First-principles data

When SnCsICl2 [P4/mmm] is calculated with r2SCAN meta-GGA (remark: doubtful: the cell and its end members may not have kept one structure), the energy relative to the composition-weighted average of CsSnI3 and CsSnCl3 in their Pm-3m forms is 18.75 meV atom⁻¹.